1. Li2AgBiO4 (space group P2/m): r²SCAN E_hull (compound itself excluded from the hull) 34 meV atom⁻¹
2. W4Si8N16Se3 (space group P1): r2SCAN+rVV10 E_hull (compound itself excluded from the hull) 23 meV atom⁻¹
3. ThCCl (space group C2/m): r2SCAN+rVV10 E_hull (compound itself excluded from the hull) -73 meV atom⁻¹
4. GaSe (gallium selenide) (space group C2/m): HSE06+D3 E_hull (compound itself excluded from the hull) 20 meV atom⁻¹
5. CuFeVO5 (space group C2/c): r2SCAN+U E_hull (compound itself excluded from the hull) 29 meV atom⁻¹
6. Bi2Fe2Mo2O13 (space group P312): r²SCAN E_hull (compound itself excluded from the hull) 67 meV atom⁻¹
7. Ta2TcN2 (space group I4/mmm): r²SCAN E_hull (compound itself excluded from the hull) -6 meV atom⁻¹, density of states at the Fermi level 0.11 per eV per atom
8. RbZnSb (space group P6_3/mmc): r²SCAN E_hull (compound itself excluded from the hull) -101 meV atom⁻¹
9. NaB2F7 (space group Pc): r²SCAN E_hull (compound itself excluded from the hull) 3 meV atom⁻¹
10. LuCu5S4 (space group C2/c): r²SCAN E_hull (compound itself excluded from the hull) 35 meV atom⁻¹
11. LiMnAs (space group Fddd): r²SCAN E_hull (compound itself excluded from the hull) 23 meV atom⁻¹
12. BeB3O5F (space group Pc): r²SCAN E_hull (compound itself excluded from the hull) 27 meV atom⁻¹
13. Na4TlF5 (space group R-3m): r2SCAN+rVV10 E_hull (compound itself excluded from the hull) 36 meV atom⁻¹
14. Fe2O3 (space group C2): r2SCAN+U E_hull (compound itself excluded from the hull) 46 meV atom⁻¹
15. K2Tl8Se5 (space group C2): r2SCAN+rVV10 E_hull (compound itself excluded from the hull) 22 meV atom⁻¹
16. La2MgSb4 (space group P-4m2): r2SCAN+rVV10 E_hull (compound itself excluded from the hull) 30 meV atom⁻¹, density of states at the Fermi level 0.22 per eV per atom
17. LuY2O4I (space group Cmc2_1): HSE E_hull (compound itself excluded from the hull) 35 meV atom⁻¹
18. NaCaCl3 (space group Imm2): r2SCAN+rVV10 E_hull (compound itself excluded from the hull) 28 meV atom⁻¹
19. Na2CdCl4 (space group Imma): r²SCAN E_hull (compound itself excluded from the hull) 22 meV atom⁻¹
20. LaTiOsO6 (space group P4_2/m): r²SCAN E_hull (compound itself excluded from the hull) 50 meV atom⁻¹
21. K2VAsO5 (space group Pm): r²SCAN E_hull (compound itself excluded from the hull) 28 meV atom⁻¹
22. AgHg4O4F (space group C2/c): r2SCAN+rVV10 E_hull (compound itself excluded from the hull) 14 meV atom⁻¹
23. AsSeS (space group P3_121): r²SCAN E_hull (compound itself excluded from the hull) 32 meV atom⁻¹
24. Tm3Lu3AuBi2 (space group P-62m): r²SCAN E_hull (compound itself excluded from the hull) 31 meV atom⁻¹, density of states at the Fermi level 0.83 per eV per atom